PBEsol + transition-state theory with r2SCAN vibrations run on TiSi2 (Cmcm), 0.2 at.% excess Si (remark: the same calculation in r2SCAN missed its lab check on diffusion in compounds; leaves out a mechanism that could be faster; a lower path may exist) finished: local Arrhenius slope at 300 °C, as an activation energy, of the net-transport (not tracer) diffusivity of Ti in the a direction = 3.85 eV, log10 D_Ti (cm²/s) at 100 °C, ∥ a, net transport, not tracer = -52.5, log10 D_Ti (cm²/s) at 300 °C, ∥ a, net transport, not tracer = -34.4, log10 D_Ti (cm²/s) at 400 °C, ∥ a, net transport, not tracer = -29.4